At the r²SCAN level, TiWTc₂ intermetallic (space group I4/mmm, tetragonal) shows a formation energy from the elements of -0.45 eV per atom.
According to r²SCAN, lithium yttrium cobalt oxide (Li₃Y₂Co₉O₁₈) (space group C2/m, monoclinic) has a volume per atom of 9.8 Å³/atom.
At the LDA against the same mixture level, LiIn₃Bi intermetallic (space group P4mm, tetragonal) (compare: mixture) shows a LDA energy relative to the mixture of competing phases of -16 meV atom⁻¹.
At the DD-r²SCANH with spin-orbit coupling level, LaThTaO6 (space group P321) shows a calculated energy gap of 6.73 eV.
At the r²SCAN level, Li₂ZrTeO₆ (space group R3, rhombohedral) shows a largest squared coupling factor of the longitudinal thickness mode of 0.6 %, a highest longitudinal piezoelectric charge constant of 2.1 pC/N, a maximum longitudinal piezoelectric stress coefficient of 0.47 C m⁻², a maximum e31,f of 0.86 C m⁻², a maximum piezoelectric voltage constant g_33 of 13.5 mV m/N and a max. harvester FoM e31,f²/ε of 3.6 GPa.
According to r²SCAN+rVV10, CsAuSe4 (space group C2/m) has a lowest Γ-point optical vibrational wavenumber of 35 cm⁻¹ and a maximum zone-center phonon frequency with LO-TO splitting of 279 cm⁻¹.
At the r²SCAN level, Si₄BC₅ (space group I-4, tetragonal) shows a volume per atom of 9.6 Å³/atom.
According to r²SCAN, iron nickel antimonide (FeNiSb₂) (space group P-3m1, trigonal) has a formation energy from the elements of -0.05 eV per atom.